PBEsol ΔSCF on r2SCAN+rVV10 geometries gives a surface O atom (bonded to Si, and to Si of the adsorbate; 0.3 Å below the adsorbate-free surface's top heavy atom) beside the adsorbed product of the step O-SiHMe2* + O3 → O-SiMe2(OOOH)* (earlier: SiH2Me2 binds at O-H and loses H as H2) on α-cristobalite SiO2(101) surface with 4.9 single silanol groups per nm² (surface coverage 0.61 nm⁻²) (remark: its lab check passed, but had no case like this; the product may have lower forms) a core-level O 1s binding energy (from the vacuum level of the adsorbate-free surface, calibrated to one measured line) of 537.64 eV and a core-level O 1s binding-energy shift (relative to the substrate's own line) of -0.30 eV.

r2SCAN ΔSCF on r2SCAN+rVV10 geometries gives a surface O atom (bonded to 2 Hf, and to Al of the adsorbate; 0.4 Å below the adsorbate-free surface's top heavy atom) beside reacted AlCl3 (split into AlCl2 (on Hf and O) and Cl (on Hf)) on hydroxylated monoclinic HfO2(001), with 7.6 bridging OH per nm² (coverage 0.95 per nm²) (remark: its lab check passed, but had no case like this; other products may be lower) a core-level O 1s binding energy (from the vacuum level of the adsorbate-free surface, calibrated to one measured line) of 535.43 eV, a core-level O 1s binding-energy shift (relative to the substrate's own line) of 0.13 eV, an initial-state part of the O 1s shift (relative to the substrate's own line) of -0.31 eV and a final-state (screening) part of the O 1s shift (relative to the substrate's own line) of 0.44 eV.